formula  system  theory  bond distance of the new O–H bond in the final state [angstrom]
α-cristobalite SiO2(101) with 2.4 OSiMe3 and 2.4 OH per nm²  etch step (*O)Si(CH3)3 + HF(g) + H2O(g) → *OH + H2O(g) + SiF(CH3)3(g) (HF breaking the last Si-O back bond, with H2O as the proton's relay), 1.63 nm² cell  r2SCAN+rVV10  0.96